We ran DFT (r2SCAN) on monoclinic BaSrV2O7 (C2) (remark: doubtful) and found that its effective mass of electrons is 3.04 m0.

We ran TASK on Cu2SiS2Te (Imm2) and found that its effective mass of electrons is 0.30 m0.

When trigonal RbYTe2 (P-3m1) is calculated with DFT (PBEsol), the effective mass of electrons is 0.49 m0.

We ran DFT (r2SCAN) on monoclinic Ba4Tl3InBi4 (Cm) (remark: doubtful) and found that its effective mass of electrons is 0.27 m0.

When orthorhombic Ag2GeS2Se (Cmc2_1) is calculated with DFT (r2SCAN), the effective mass of electrons is 0.14 m0.

We ran DFT (r2SCAN) on Rb3NaI8 (Cm) (remark: doubtful) and found that its effective mass of electrons is 0.65 m0.

We ran DFT (r2SCAN) on tetragonal AgLiAl2Se4 (I-4) and found that its effective mass of electrons is 0.21 m0.

We ran DFT (r2SCAN) on tetragonal BaBe2P2 (I4/mmm) and found that its effective mass of electrons is 0.52 m0.

We ran r²SCAN+D3(BJ) on triclinic CsRbHOCl (P1) and found that its effective mass of electrons is 0.43 m0.

When rhombohedral Li2MgCdN2 (R3m) is calculated with LMBJ, the effective mass of electrons is 0.25 m0.

When monoclinic CsKAuSb (P2_1/m) is calculated with DFT (PBEsol), the effective mass of electrons is 0.36 m0.

We ran rMS-RPBEl on Li3Lu2ScTe6 (P-31m) and found that its effective mass of electrons is 0.55 m0.

When NaLiMgCl4 (P2/m) is calculated with DFT (PBEsol), the effective mass of electrons is 0.41 m0.

When SrAg2GeS3Se (P1) is calculated with MS0, the effective mass of electrons is 0.27 m0.

When trigonal TiHf2O6 (P-31m) is calculated with TM (remark: doubtful), the effective mass of electrons is 1.46 m0.

We ran DFT (r2SCAN) on monoclinic Cu3AlGa2O6 (C2/m) and found that its effective mass of electrons is 0.54 m0.

We ran PBEsol+D3(BJ) on trigonal RbAu3S2 (P-3m1) (remark: doubtful: it relaxed to a cell whose proportions differ from the given one's by over 8%) and found that its effective mass of electrons is 0.34 m0.

We ran DFT-LDA on ZnAlAsS (R3m) and found that its effective mass of electrons is 0.15 m0.

We ran DFT (r2SCAN) on tetragonal CsNaOsO4 (I-4) and found that its effective mass of electrons is 4.32 m0.

When Sr3Ca3Ga4As8 (C2) is calculated with HISS, the effective mass of electrons is 0.35 m0.

When CsTl2NbSe4 (I-42m) is calculated with DFT (PBEsol) (remark: doubtful), the effective mass of electrons is 1.00 m0.

When rhombohedral K4CdP2 (R-3m) (in the K4CdAs2 lattice) is calculated with WC, the effective mass of electrons is 0.25 m0.

We ran hybrid DFT (HSE06) on rhombohedral BeHg2Zn2Te5 (R3m) and found that its effective mass of electrons is 0.09 m0.

We ran MVS on rhombohedral CaLaPTe (R3m) and found that its effective mass of electrons is 0.40 m0.